DFT results

Within r²SCAN, Na2Sn4O9 (P-3c1, trigonal) is found to have a density of 5.97 g/cm³, an energy above competing phases of 65 meV/atom and a cohesive energy of 4.54 eV/atom. Within r²SCAN+rVV10, Be4Te3Se (I-42m, tetragonal) is found to have a density of 4.92 g/cm³, an energy above competing phases of 22 meV/atom and a cohesive energy of 3.78 eV/atom. Zn4MnSe4S (Imm2, orthorhombic) was studied in r²SCAN, where its density equals 4.90 g/cm³, its energy above competing phases equals 13 meV/atom and its cohesive energy equals 3.11 eV/atom. Within r²SCAN, Ta8W (I4/mmm) is found to have a density of 16.97 g/cm³, an energy above competing phases of 12 meV/atom, a cohesive energy of 7.93 eV/atom and a states at Fermi level of 1.09 per eV per atom. As measured, Ca3Zn (Cmcm) has a density of 2.2 g/cm³ (Re3B type, X-ray density, X-ray diffraction). Ca3Zn (Cmcm, orthorhombic) was studied in GGA-PBEsol, where its density equals 2.35 g/cm³, its energy above competing phases equals 11 meV/atom and its states at Fermi level equals 1.14 per eV per atom. Within GGA-PBEsol, SrTi2As2O (P4/mmm, tetragonal) is found to have a density of 5.27 g/cm³, an energy above competing phases of 29 meV/atom and a states at Fermi level of 0.58 per eV per atom. Within r²SCAN+U, Y3VO6 (R-3, rhombohedral) is found to have a density of 5.05 g/cm³ and an energy above competing phases of 22 meV/atom. Mg7Zn2 (C2/m, monoclinic) (without spin polarization) was studied in r²SCAN, where its density equals 2.73 g/cm³, its cohesive energy equals 1.67 eV/atom and its states at Fermi level equals 0.342 per eV per atom. cobalt rhodite (CoRh2O4) (Fd-3m, cubic) was studied in r²SCAN+U, where its density equals 7.04 g/cm³ and its energy above competing phases equals -44 meV/atom. beta-tin tungstate was studied in r²SCAN, where its density equals 6.10 g/cm³ and its cohesive energy equals 5.76 eV/atom. In the lab, Rb2MoO4 (C2/m) shows a density of 3.877 g/cm³ (I, monoclinic, X-ray powder diffraction). Within r²SCAN+rVV10, monoclinic rubidium molybdate is found to have a density of 4.01 g/cm³, an energy above competing phases of -141 meV/atom and a cohesive energy of 5.02 eV/atom. As measured, Cu2ZnSiS4 (Pmn21) has a density of 3.964 g/cm³ (orthorhombic, calculated from X-ray cell). Within r²SCAN, orthorhombic copper zinc silicon sulfide is found to have a density of 4.04 g/cm³, an energy above competing phases of -15 meV/atom and a cohesive energy of 3.90 eV/atom. B33 ZrPt was studied in optB86b-vdW, where its density equals 12.51 g/cm³, its energy above competing phases equals -116 meV/atom and its states at Fermi level equals 0.40 per eV per atom. When CaZrO3 (Pnma) is measured, the density is 4.621 g/cm³ (perovskite type, X-ray cell volume). orthorhombic CaZrO3 (Pnma) was studied in r²SCAN+rVV10, where its density equals 4.65 g/cm³, its energy above competing phases equals -20 meV/atom and its cohesive energy equals 7.00 eV/atom. Within r²SCAN, Ba2Y2Zn8O13 (P1, triclinic) is found to have a density of 5.53 g/cm³, an energy above competing phases of 45 meV/atom and a cohesive energy of 4.68 eV/atom. Within r²SCAN, NiZn4 (I4/m, tetragonal) is found to have a density of 8.26 g/cm³, an energy above competing phases of 47 meV/atom, a cohesive energy of 2.23 eV/atom and a states at Fermi level of 0.23 per eV per atom.